Calculated properties

Crystal & Case & Functional & Remark & Result \\
\hline
W native oxide, modeled as a-WO$_{3}$ with 4.1 OH/nm² & reaction Si(nPr)(OMe)3 → Si(nPr)(OMe)2* + OMe* (Si(nPr)(OMe)3 = trimethoxy(propyl)silane), surface cell area 1.46 nm² & ωB97M-V//r²SCAN+rVV10 & r2SCAN+rVV10 missed its lab check on barriers; a higher saddle may lie on the way; an unconfirmed saddle; one patch of a glass that a learned potential made & E$_{TS}$ − E$_{IS}$, with the adsorbed state as initial state (IS) 1.10 eV; apparent barrier (transition state vs. separated reactants) -0.16 eV \\
amorphous HfO2 with 6.7 OH per nm² & reaction GeCl4 → GeCl3* + Cl*, 1.19 nm² cell & optB88-vdW//r²SCAN+rVV10 & r2SCAN+rVV10 missed its lab check on barriers; a higher saddle may lie on the way; a lower path may exist; one patch of a glass that a learned potential made & E$_{TS}$ − E$_{IS}$, with the adsorbed state as initial state (IS) 0.62 eV; apparent barrier (transition state vs. separated reactants) -0.56 eV \\
TiN(111), with a full layer of F in the places of the next N & reaction MoOCl4 → MoCl4* + O* (in which further bonds part too), 0.93 nm² cell & rev-vdW-DF2//r²SCAN+rVV10 & r2SCAN+rVV10 missed its lab check on barriers; a structure isn't fully relaxed; includes a rearrangement of the surface; its electronic state is in doubt; other bonds change too; the path was followed in a higher electronic state; the saddle may be that of another motion & E$_{TS}$ − E$_{IS}$, with the adsorbed state as initial state (IS) 0.39 eV \\
α-cristobalite SiO$_{2}$(101) slab terminated by single silanols at a coverage of 4.9 nm⁻² & reaction Mo(PhEt)2 → Mo(PhEt)* + PhEt (Mo(PhEt)2 = bis(ethylbenzene)molybdenum), surface cell area 1.63 nm² & rev-vdW-DF2//r²SCAN+rVV10 & r2SCAN+rVV10 missed its lab check on barriers; a lower path may exist; the products lie above the transition state & E$_{TS}$ − E$_{IS}$, with the adsorbed state as initial state (IS) 2.43 eV; apparent barrier (transition state vs. separated reactants) 1.56 eV \\
β-Si3N4(0001) with 6.0 OH and 6.0 NH per nm², carrying the product of O-H* + Mo(C6H6)2 → O-Mo(C6H6)(C6H6·H)* & reaction Mo(C6H6)(C6H6·H)* + H2 → Mo(C6H6·H)(H2)* + C6H6 (with the co-reactant's H-H bond parted), surface cell area 1.50 nm² & optB88-vdW//r²SCAN+rVV10 & not checked against measurements; a lower path may exist; a structure isn't fully relaxed; its electronic state is in doubt; the saddle may be that of another motion; the slab has a lower form & E$_{TS}$ − E$_{IS}$, with the adsorbed state as initial state (IS) 0.91 eV; apparent barrier (transition state vs. separated reactants) 0.80 eV \\
bare (0001) face of ruthenium & reaction Mn(EtCp)2 → Mn(EtCp)* + EtCp* (Mn(EtCp)2 = bis(ethylcyclopentadienyl)manganese), surface cell area 1.01 nm² & r²SCAN+rVV10 & this method missed its lab check on barriers; crowded by its periodic images; from a constrained structure, not a true saddle; the adsorbed molecule has a nearly broken bond & E$_{TS}$ − E$_{IS}$, with the adsorbed state as initial state (IS) 0.68 eV \\
hydroxylated monoclinic ZrO2(-111), with 4.5 bridging OH per nm², carrying the product of O-H* + Mo(MeCp)(CO)2(NO) → O-Mo(CO)2(NO)* + MeCpH & reaction Mo(CO)2(NO)* + H2 → MoH(CO)2(NO)* + H* (with that H on an atom that held the fragment), surface cell area 1.33 nm² & rev-vdW-DF2//r²SCAN+rVV10 & not checked against measurements; the reference surface relaxed to a lower form & E$_{TS}$ − E$_{IS}$, with the adsorbed state as initial state (IS) 0.56 eV; apparent barrier (transition state vs. separated reactants) 0.49 eV; reaction energy with the products still adsorbed, referenced to the separated reactants -0.71 eV \\
4H-SiC(0001) surface with each outermost Si atom capped by a single H & reaction Si-H* + MoCl5 → Si-Cl* + MoHCl4, surface cell area 0.98 nm² & r²SCAN+rVV10 & this method missed its lab check on barriers; on the hexagonally stacked one of this polytype's two terraces & E$_{TS}$ − E$_{IS}$, with the adsorbed state as initial state (IS) 1.48 eV; apparent barrier (transition state vs. separated reactants) 1.12 eV \\
Si(100)-(2×1) surface with one NH$_{2}$ and one H per dimer and all NH$_{2}$ groups aligned on one side of the row & reaction N-H* + Ru(tmm)(CO)3 → N-Ru(CO)3(tmm·H)* (Ru(tmm)(CO)3 = tricarbonyl(trimethylenemethane)ruthenium), surface cell area 1.18 nm² & ωB97M-V//r²SCAN+rVV10 & r2SCAN+rVV10 missed its lab check on barriers; the saddle may be that of another motion & E$_{TS}$ − E$_{IS}$, with the adsorbed state as initial state (IS) 1.30 eV; apparent barrier (transition state vs. separated reactants) 0.76 eV \\
a-Al$_{2}$O$_{3}$ (7.2 OH/nm²) & reaction GeCl4 → GeCl3* + Cl* (with one of the surface's OH pulled off it and onto the Ge, so that the unit has no bond to the surface), surface cell area 1.11 nm² & optB88-vdW//r²SCAN+rVV10 & r2SCAN+rVV10 missed its lab check on barriers; a lower path may exist; includes a surface proton's move; one patch of a glass that a learned potential made; the saddle may be that of another motion; the slab has a lower form & E$_{TS}$ − E$_{IS}$, with the adsorbed state as initial state (IS) 0.89 eV \\
bare (110) face of tungsten & reaction [C4H9S]* + Mo(PhEt)2 → [C4H9S]Mo(PhEt)* + PhEt (Mo(PhEt)2 = bis(ethylbenzene)molybdenum) at a full inhibitor layer of butanethiol (bound by BuSH → C4H9S* + ½ H2; 6.1 per nm²), surface cell area 1.48 nm² & r²SCAN+rVV10 & not checked against measurements; from a constrained structure, not a true saddle; its electronic state is in doubt & E$_{TS}$ − E$_{IS}$, with the adsorbed state as initial state (IS) 9.75 eV \\
Si$_{0.5}$Ge$_{0.5}$(100)-(2×1) slab with one H adsorbed on each atom of the surface dimers & reaction Ge-H* + RuCp2 → Ge-Ru(C5H5)* + CpH (RuCp2 = bis(cyclopentadienyl)ruthenium), surface cell area 1.22 nm² & rev-vdW-DF2//r²SCAN+rVV10 & r2SCAN+rVV10 missed its lab check on barriers; one random arrangement of the alloy & E$_{TS}$ − E$_{IS}$, with the adsorbed state as initial state (IS) 1.70 eV; apparent barrier (transition state vs. separated reactants) 1.18 eV \\
bare (111) face of copper & reaction C8H18O3P* → C8H17* + HO3P* at a full inhibitor layer of octylphosphonic acid (bound by OctPO3H2 → PC8H18O3* + ½ H2; 5.4 per nm²), surface cell area 1.48 nm² & rev-vdW-DF2//r²SCAN+rVV10 & r2SCAN+rVV10 missed its lab check on layers' densities and losses; a higher saddle may lie on the way; a surface atom is also pulled from its site; an unconfirmed saddle; other bonds change too & ΔE‡ 2.57 eV \\
bare (110) face of molybdenum & reaction HfCp2Me2 → HfC6H8* + C5H5* + CH3* (in which further bonds part too; HfCp2Me2 = bis(cyclopentadienyl)dimethylhafnium), surface cell area 1.12 nm² & RPBE//r²SCAN+rVV10 & r2SCAN+rVV10 missed its lab check on barriers; a higher saddle may lie on the way; other bonds change too; the adsorbed molecule has a nearly broken bond; the saddle covers only part of the step & E$_{TS}$ − E$_{IS}$, with the adsorbed state as initial state (IS) 0.15 eV \\